DFT results

hexagonal MoNbS₂Se₂ [P6̄m2], neutral Se antisite on the S site (SeS), 24-atom supercell; vdW-DF-C09; DOS within ~0.4 eV of EF: 0.400 states/eV per atom
cubic Ti(110) [Fm3̄m], film thickness 5.7 Å; DFT-PBE (remark: doubtful: it includes the strain energy of another functional's geometry); specific surface energy: 1.89 J/m^2 [observed: Ti (P63/mmc): mean surface energy 1.7 J/m²]